- Ga0.5In0.5TaO4 (P2/c), random alloy: r2SCAN mixing energy 14.5 meV/atom, interaction parameter 0.348 eV per shared site, density 8.23 g/cm³, volume above Vegard's law 0.1 %
- Ba0.762Pb0.238TiO3 (P4mm), random alloy: r2SCAN mixing energy 2.4 meV/atom, interaction parameter 0.067 eV per shared site, density 6.40 g/cm³, volume above Vegard's law -0.7 %
- Sr3Si0.625Ge0.375O (Pnma), random alloy: r2SCAN+rVV10 mixing energy 0.0 meV/atom, interaction parameter 0.000 eV per shared site, density 4.24 g/cm³, volume above Vegard's law 0.0 %
- Cr0.75Zn0.25Pt3 (Pm-3m), random alloy: r2SCAN mixing energy -5.8 meV/atom, interaction parameter -0.124 eV per shared site, density 17.96 g/cm³, volume above Vegard's law 0.0 %
- Cu0.1Ag0.9InTe2 (I-42d), random alloy: r2SCAN+rVV10 mixing energy 1.5 meV/atom, interaction parameter 0.066 eV per shared site, density 5.95 g/cm³, volume above Vegard's law 0.0 %
- Pb0.933Sn0.067Se (Fm-3m), random alloy: r2SCAN+rVV10 mixing energy 1.1 meV/atom, interaction parameter 0.035 eV per shared site, density 8.08 g/cm³, volume above Vegard's law 0.1 %
- Sr0.75Ba0.25WO4 (I41/a), random alloy: r2SCAN mixing energy 5.5 meV/atom, interaction parameter 0.176 eV per shared site, density 6.33 g/cm³, volume above Vegard's law 0.1 %
- Co2Mn0.75Nb0.25Ga (Fm-3m), random alloy: r2SCAN mixing energy -4.0 meV/atom, interaction parameter -0.086 eV per shared site, net spin moment 0.92 μB/atom, density 8.83 g/cm³, volume above Vegard's law 0.3 %
- AgIn0.233Al0.767O2 (R-3m), random alloy: r2SCAN mixing energy 34.4 meV/atom, interaction parameter 0.770 eV per shared site, density 6.59 g/cm³, volume above Vegard's law -0.1 %
- (In0.75Ga0.25)2O3 (R-3c), random alloy: r2SCAN mixing energy 32.2 meV/atom, interaction parameter 0.429 eV per shared site, density 7.08 g/cm³, volume above Vegard's law 0.4 %
- Mn3Ni0.25Cu0.75N (Pm-3m), random alloy: r2SCAN mixing energy -2.9 meV/atom, interaction parameter -0.078 eV per shared site, net spin moment 0.00 μB/atom, density 6.69 g/cm³, volume above Vegard's law -0.7 %
- Sr0.714Ba1.286In2O5 (Ima2), disordered solid solution: r2SCAN mixing energy 2.7 meV/atom, interaction parameter 0.054 eV per shared site, density 6.13 g/cm³, volume above Vegard's law 0.1 %
- In0.733Ru0.267Sb (F-43m), random alloy: r2SCAN+rVV10 mixing energy 69.4 meV/atom, interaction parameter 0.710 eV per shared site, net spin moment 0.00 μB/atom, density 6.10 g/cm³, volume above Vegard's law -0.4 %
- Ge0.5Sn0.5Se (Pnma), random alloy: r2SCAN+rVV10 mixing energy 6.3 meV/atom, interaction parameter 0.050 eV per shared site, density 5.69 g/cm³, volume above Vegard's law 0.4 %
- Sc0.5Zr0.5Au3 (Pmmn), random alloy: r2SCAN mixing energy -1.5 meV/atom, interaction parameter -0.023 eV per shared site, density 15.11 g/cm³, volume above Vegard's law 0.0 %
- Mg(Al0.75Rh0.25)2O4 (Fd-3m), random alloy: r2SCAN mixing energy -4.1 meV/atom, interaction parameter -0.077 eV per shared site, density 4.34 g/cm³, volume above Vegard's law 0.0 %
- ZnGaRhO4 (Fd-3m), random alloy: r2SCAN mixing energy -10.4 meV/atom, interaction parameter -0.145 eV per shared site, density 6.71 g/cm³, volume above Vegard's law 0.0 %
- Mo(S0.7435O0.2565)2 (R3m), random alloy: r2SCAN+rVV10 mixing energy 46.1 meV/atom, interaction parameter 0.362 eV per shared site, density 4.97 g/cm³, volume above Vegard's law 5.3 %
- SnSSe (Se fraction 0.75) (Pnma), random alloy: r2SCAN+rVV10 mixing energy 3.1 meV/atom, interaction parameter 0.033 eV per shared site, density 5.81 g/cm³, volume above Vegard's law 0.3 %
- Sc0.25Ti0.75Te (P63/mmc), random alloy: r2SCAN+rVV10 mixing energy -13.9 meV/atom, interaction parameter -0.149 eV per shared site, density 6.24 g/cm³, volume above Vegard's law -0.4 %
- CuSc0.733Ga0.267O2 (R-3m), random alloy: r2SCAN mixing energy 21.5 meV/atom, interaction parameter 0.439 eV per shared site, density 4.99 g/cm³, volume above Vegard's law 0.1 %
- Nb0.75Al0.25B2 (P6/mmm), random alloy: r2SCAN mixing energy 3.6 meV/atom, interaction parameter 0.057 eV per shared site, density 5.99 g/cm³, volume above Vegard's law 0.2 %
- Ca0.5Bi1.5Ru2O7 (Fd-3m), random alloy: r2SCAN mixing energy -35.4 meV/atom, interaction parameter -1.038 eV per shared site, density 7.87 g/cm³, volume above Vegard's law 0.1 %
- YTi0.375V0.625O3 (Pnma), random alloy: r2SCAN+U mixing energy -6.9 meV/atom, interaction parameter -0.148 eV per shared site, net spin moment 0.32 μB/atom, density 5.42 g/cm³, volume above Vegard's law 0.2 %
- HfSe1.5S1.5 (P21/m), random alloy: r2SCAN+rVV10 mixing energy 11.3 meV/atom, interaction parameter 0.060 eV per shared site, density 6.46 g/cm³, volume above Vegard's law 0.8 %
- LaCu0.25Rh0.75Ge2 (Cmcm), random alloy: r2SCAN mixing energy -1.4 meV/atom, interaction parameter -0.031 eV per shared site, density 7.63 g/cm³, volume above Vegard's law -0.1 %
- CuAl0.233Rh0.767O2 (R-3m), random alloy: r2SCAN mixing energy 2.3 meV/atom, interaction parameter 0.052 eV per shared site, density 6.66 g/cm³, volume above Vegard's law 0.0 %
- Hf0.619Mo0.381S2 (P-3m1), random alloy: r2SCAN+rVV10 mixing energy 34.9 meV/atom, interaction parameter 0.444 eV per shared site, net spin moment 0.10 μB/atom, density 5.60 g/cm³, volume above Vegard's law 1.3 %
- ZnSn0.375Si0.625As2 (I-42d), random alloy: r2SCAN+rVV10 mixing energy 11.5 meV/atom, interaction parameter 0.196 eV per shared site, density 5.10 g/cm³, volume above Vegard's law 0.0 %
- Mg0.733Zn0.267SiAs2 (I-42d), random alloy: r2SCAN mixing energy 7.4 meV/atom, interaction parameter 0.151 eV per shared site, density 3.87 g/cm³, volume above Vegard's law 0.1 %
- Ni0.938Cr0.062O (Fm-3m), random alloy: r2SCAN+U mixing energy 15.8 meV/atom, interaction parameter 0.538 eV per shared site, density 6.68 g/cm³, volume above Vegard's law -1.0 %
- (Ti0.75Cr0.25)2AlC (P63/mmc), random alloy: r2SCAN mixing energy 19.3 meV/atom, interaction parameter 0.206 eV per shared site, density 4.32 g/cm³, volume above Vegard's law -0.3 %